LaY2Tl3Se6 [C2/m] was studied in rVV10 (remark: doubtful: it includes the strain energy of another functional's geometry), where its energy relative to the composition-weighted average of LaTlSe₂ and YTlSe₂ in their R3̄m forms equals 4.199 meV atom⁻¹.